DFT results

Task: estimate the r²SCAN result for LuYO3 [P3m1].
Answer: D_calc 7.90 g cm⁻³, energy above the lowest-energy combination of other phases 70 meV atom⁻¹ and cohesion energy 7.19 eV/atom

Task: estimate the r2SCAN+rVV10 result for a neutral Se vacancy in Al2GeSe [I-42d].
Answer: E_vac (most electronegative element) 4.27 eV and change in total supercell magnetisation on introducing a vacancy 0.00 Bohr magnetons

Task: estimate the r²SCAN result for SrSiF6 [R-3m].
Answer: D_calc 4.10 g cm⁻³, energy above the lowest-energy combination of other phases -106 meV atom⁻¹ and cohesion energy 5.28 eV/atom

Q: What does the study of a defect (r2SCAN, against HSE06's band edges) give for the Pd interstitial in Y3BiO6 [R-3]?
A: The E_f(defect) at EF = (EV + EC)/2 for the most favorable chemical potentials is 2.46 eV and the energy to form the interstitial from its elemental reservoir at a mid-gap Fermi level is 2.46 eV.